Simulation summary

Q: What does r2SCAN meta-GGA give for a neutral vacancy on the Co sublattice (V_Co) in Co3NiSi8 in Pm-3m (under cobalt-rich conditions)?
A: The unrelaxed formation energy E_f is 2.66 eV and the variation of the total magnetic moment is 0.0 μ_B.

Q: What does r2SCAN with HSE06 band edges give for a substitutional Cl impurity at the O site (Cl_O) in PbTiO3 (lead(II) titanate) in C2/c (Wyckoff position 8f (0.14, 0.22, 0.85))?
A: The donor level (+/0) above E_v is 3.10 eV and the donor level (+/0) below E_c is 0.75 eV.